First-principles data

PBEsol run on Ni substituting for Cu at the Σ5 (210)[001] symmetric tilt grain boundary in fcc Cu, one Ni atom per 0.14 nm² of boundary, pulled along its normal at 0 K with the lateral lattice held, 30-site bicrystal 3.6 Å across at its narrowest with boundaries 12 Å apart, strain counted from the clean bicrystal's length, tension positive (remark: the boundary hardly binds this guest, so it's unlikely to reach this coverage) finished: normal traction at 18% strain = 20.4 GPa, normal traction at 18.75% strain = 20.7 GPa